First-principles data

Within rev-vdW-DF2, Ni(CO)₃ adspecies on the Al termination of NiAl(100) (remark: this method missed its lab check; some starts fell apart, so it may be short-lived) is found to have a formation energy w.r.t. Ni(s) + CH₄(g) + H₂O(g) + H₂(g) of 4.06 eV.
Within r2SCAN+rVV10//rev-vdW-DF2, Al(acac) adsorbed on Al/Ru-terminated RuAl(110) (acac: acetylacetonate) (remark: the same calculation in rev-vdW-DF2 missed its lab check; the slab's lower magnetic state isn't used) is found to have a formation energy w.r.t. Al(s) + CH₄(g) + H₂O(g) + H₂(g) of 2.54 eV.
CHOH adsorbed on Ir(111) precovered with 2.9 CH2CHCH2 per nm² (1.03 nm² cell) was studied in optB88-vdW//rev-vdW-DF2 (remark: the same calculation in rev-vdW-DF2 missed its lab check on clean surfaces), where its ΔE_form with CH₄, H₂O and H₂ gases as the energy reference equals 1.23 eV and its adsorption energy penalty vs. the clean surface (positive = weaker binding) equals 0.31 eV.
Al(CH3CH(CH2)CH3)3I adsorbed on Al/Cu-terminated η2-CuAl(001) (axes b < c < a) was studied in optB88-vdW//rev-vdW-DF2 (remark: the same calculation in rev-vdW-DF2 missed its lab check), where its formation energy w.r.t. Al(s) + CH₄(g) + HI(g) + H₂(g) equals 4.18 eV.
Within DFT-r2SCAN, interstitial H near the interface of nitrided SiO2 on the polar faces of 4H-SiC (0.2 Å into the amorphous SiO2 from interface 2, the C face, (000-1), of 4H-SiC against nitrided SiO2, bonded to 1 N at charge +1, bonded to 1 C at charge -1, Fermi level at the VBM of 4H-SiC, against H2 molecules) (remark: one site in one model; includes a wider rearrangement of the stack; its rebonding leaves an atom further out short of a bond; not checked against measurements) is found to have a formation energy of the defect with charge q = 0 of -0.12 eV and a formation energy of the defect with charge q = -1 of 1.06 eV.
Within HISS, the carbon interstitial (C_i) in the vicinity of the Al₂O₃–4H-SiC(0001) interface (3.6 Å into the 4H-SiC from interface 2, the C face, (000-1), of 4H-SiC against Al2O3, bonded to 1 C + 3 Si at charge +2, bonded to 1 C + 3 Si at charge -2, Fermi level at the VBM of 4H-SiC, against graphite) (remark: one site in one model; not converged with the cell's size; not checked against measurements) is found to have a formation energy of the defect with charge q = 0 of 3.87 eV.
an additional NH on Rh(211) already covered with 9.4 NH/nm² (1.07 nm² cell) was studied in rev-vdW-DF2 (remark: this method missed its lab check on clean surfaces), where its E_form using NH₃ gas and H₂ gas as references equals 1.11 eV and its adsorption energy penalty vs. the clean surface (positive = weaker binding) equals 1.35 eV.
Within rev-vdW-DF2, CH₃CH(CH₂)CH₃ adspecies on the Al termination of Ni₂Al₃(101̄1) (remark: this method missed its lab check) is found to have an E_form using CH₄ gas and H₂ gas as references of 1.55 eV.